Compound & Symmetry & Theory & Result \\
\hline
Zr-Zn-Al compound ZrZnAl & No. 194 & r2SCAN meta-GGA & shortest Zn–Al bond length 2.50 Å; shortest Zr–Zn bond length 2.97 Å \\
CaNi2Al9 & I41/amd & r2SCAN meta-GGA & shortest Ni–Al bond length 2.53 Å; shortest Al–Al distance 2.59 Å; shortest Ca–Al bond length 3.25 Å \\
KNiScCl6 (potassium nickel scandium chloride) & No. 149 & r2SCAN+U+rVV10 & convex hull distance ΔE_hull 18 meV atom⁻¹; ρ_calc 2.49 g/cm3 \\
CsKFeBr4 & P-1 & r2SCAN+U+rVV10 & hole effective mass along the b axis 17 m₀; effective hole mass along a direction 7° from the a axis 36 m₀ \\
CsBe2GaCl6 (cesium beryllium gallium chloride) & No. 15 & r2SCAN+rVV10 & cesium 5p occupation number per atom 6.0; band center ε_5p − E_VBM of occupied Cs states -6.40 eV; gallium 4s occupation number per atom 1.9; band center ε_4s − E_VBM of occupied Ga states -1.92 eV; gallium 4p occupation number per atom 0.7; chlorine 3p occupation number per atom 5.4 \\
PdCr2O6 (palladium chromium oxide) & No. 58 & r2SCAN+U & computed band gap 0.75 eV \\
Ce-Ni-Sn compound Ce3Ni2Sn7 & No. 65 & r2SCAN meta-GGA & DOS at E_F 0.42 per eV per atom \\
CeTcAsN & P4/nmm & r2SCAN meta-GGA & wavelength of the dip in R(λ) 480 nm; minimum reflectance of the dip 33 % \\
Fe2ScSnO6 (iron scandium tin oxide) & No. 1 & r2SCAN+U & effective density of states in the valence band at 300 K 1.3e+21 cm^-3; splitting between the top valence band and the next same-spin band 1.56 eV; separation of the valence-band edges of the two spin channels 1.03 eV \\
Pt5Cu2Si (platinum copper silicide) & No. 55 & r2SCAN meta-GGA & reflectivity (450 nm) 53 %; reflectivity (550 nm) 59 %; reflectivity (633 nm) 63 %; reflectivity (650 nm) 63 % \\
Zr-Pd-Zn-Ga compound ZrPd4Zn2Ga & No. 123 & r2SCAN meta-GGA & free-carrier plasma frequency 5.26 eV; RMS Fermi velocity 6.04 ×10⁵ m/s; ρλ 11.7 ×10⁻¹⁶ Ω m²; ħω_p,min 4.01 eV; largest principal value of ω_p 5.79 eV; ρλ product along the best axis 10.1 ×10⁻¹⁶ Ω m² \\
LaPdAuIn & R3m & r2SCAN meta-GGA & mean Bader atomic volume of lanthanum 21.9 Å^3; mean Bader atomic volume of palladium 22.9 Å^3; mean Bader atomic volume of gold 26.9 Å^3; mean Bader atomic volume of indium 21.1 Å^3 \\
YSc2In & P4/mmm & r2SCAN meta-GGA & width of the energy range where the principal components of Re ε differ in sign 0.00 eV; average interband dielectric loss factor ε″ over the 800–2500 nm band 34 \\
Zr5Sn3P (zirconium tin phosphide) & No. 193 & r2SCAN meta-GGA & zirconium 4d occupation number per atom 3.2; normalized first moment of the occupied Zr 4d projected density of states about E_F -1.99 eV; tin 5s occupation number per atom 1.3; normalized first moment of the occupied Sn 5s projected density of states about E_F -7.84 eV; tin 5p occupation number per atom 3.0; normalized first moment of the occupied Sn 5p projected density of states about E_F -2.63 eV \\
zinc triflate & No. 148 & r2SCAN+rVV10 & m* of holes parallel to the (001) plane 2.0 m₀ \\
Mg14ZnBi & Amm2 & r2SCAN meta-GGA & shortest Mg–Zn bond length 3.07 Å; shortest Mg–Mg distance 3.11 Å; shortest Mg–Bi bond length 3.14 Å \\